Computed values

With DFT-LDA, we obtain for ZrO2 (Pca2₁) doped with Ce at 6.25% of the cation sublattice ((111) film, -1% biaxial strain, Zr30Ce2O64 SQS cell, homogeneous polarization switching via the tetragonal phase) (remark: not checked against measurements) a switching barrier of 30.8 meV per formula unit, an energy of the reversed state relative to the start, with the dopants left in place of 5.2 meV per formula unit and a spontaneous polarization (half the charge switched along c) of 55.2 μC/cm².

Calculations on the reaction pyridine → C5H4N* + H* (by C-H scission) on clean platinum (111) surface (lateral cell area: 1.07 nm²) with optB88-vdW//r2SCAN+rVV10 (remark: not checked against measurements; its electronic state is in doubt) yield a reaction energy (from the separated reactants to the adsorbed products) of -1.62 eV.

Calculations on HCl adsorbed on a free monolayer of WS2 (coverage 0.72 per nm², intact) with r2SCAN+rVV10 (remark: not checked against measurements) yield an adsorption energy (negative if bound) of -0.16 eV.

With HSE06 hybrid DFT, we obtain for lanthanum at the aluminum position in cubic AlAs a distance from the La atom to its nearest neighbour, As (charge +1) of 2.82 Å, a displacement of the La atom from the lattice site (charge +1) of 0.87 Å, a distance from the La atom to its nearest neighbour, As (charge 0) of 2.77 Å and a displacement of the La atom from the lattice site (charge 0) of 0.93 Å.

Calculations on a free-standing (100) film of 8 cation layers cut from tetragonal (P42/nmc) ZrO2 (indexed on a 3.6 × 3.6 × 5.2 Å cell, with 3 HF taken up on each face per 37 Å² cell) with one-shot HSE06 on r2SCAN+rVV10 orbitals and geometries (remark: not checked against measurements) yield an energy of the crystal that it was cut from relative to the bulk monoclinic (P21/c) phase of 96.6 meV per cation.

Calculations on InGaZnO4 (R3m) with Ti on 11.1% of the Zn sites (1.4×10²¹ cm⁻³) (crystal with Ga and Zn in separate layers, periodic array of neutral dopants, at the undoped r2SCAN lattice, no spin-orbit coupling) with LAK on r2SCAN geometries (remark: not checked against measurements) yield a mean energy of the second-lowest majority-spin Ti d level in the conduction band (above the valence band edge) of 4.33 eV, a bottom of the second-lowest majority-spin Ti d level in the conduction band (above the valence band edge) of 4.26 eV, a top of the second-lowest majority-spin Ti d level in the conduction band (above the valence band edge) of 4.38 eV, a filling of the second-lowest majority-spin Ti d level in the conduction band of 0.0 % and a share on Ti of the second-lowest majority-spin Ti d level in the conduction band of 68 %.

Calculations on the reactant complex of the gas-phase oxidative addition Co(CO)3 + SiH2Cl2 → Co(SiH2Cl)Cl(CO)3 (doublet) with PBE0-D3(BJ)//ωB97X-D3(BJ) (remark: not checked against measurements) yield an enthalpy at 298 K relative to the separated reactants of -59.0 kJ/mol.

Calculations on O vacancy with 2 added H atoms near the amorphous Al2O3/amorphous InGaZn4O7 interface (5.2 Å deep in a-Al2O3, measured from interface 1) with HSE06 hybrid DFT (remark: one site in one model; a nearby site is lower; a lower state of another sort isn't counted; includes a wider rearrangement of the stack; a lower structure may be missing; not checked against measurements) yield a binding energy (positive if bound) relative to 2 separate atoms of interstitial H 4.5 Å into the amorphous Al2O3 (Fermi level at the CBM of amorphous InGaZn4O7) of -1.29 eV.